Computed values

monoclinic HfZrGe2O8 in Pm was studied in r2SCAN, where its average of the 5 shortest interatomic distances from the Ge site equals 1.844 Å.
monoclinic Ge6C5 in C2/m was studied in PBEsol, where its average of the 5 shortest interatomic distances from the Ge site equals 2.179 Å.